formula	space group	functional	formation energy per atom [eV atom⁻¹]	measured
RaAg2S2	I41/amd	r2SCAN	-1.01	-
Y2Sc3Rh2	C2/m	PBEsol	-0.56	-
barium zinc tungstate	Fm-3m	r2SCAN	-2.71	-
PrTeSe2	Cmcm	r²SCAN+D4	-1.39	-
Mg2SbN	P63/mmc	r2SCAN	-0.67	-
NbRuP	Pnma	r²SCAN+rVV10	-0.94	-
NaCl-type barium polonide	-	r2SCAN	-1.88	-
Ta5Rh	C2/m	r2SCAN	-0.25	-
Na2MnGeO4	Pc	r²SCAN+U	-2.02	-
Na4CdP2	R-3m	r2SCAN	-0.46	-
Ca8ZnFe6SnSi16O48	C2	r²SCAN+U	-2.90	-
TiSeBr	P21/m	r²SCAN+rVV10	-1.39	-
Ho3CoO6	Cmc21	r²SCAN+U	-3.31	-
ErTa3O9	P21/m	r2SCAN	-3.32	-
TiNb7	I4/mmm	LDA	0.01	-
strontium selenite	P21/m	HSE06	-1.92	SrSeO3 (phase not stated): formation enthalpy = -250.4 kcal/mol (298 K)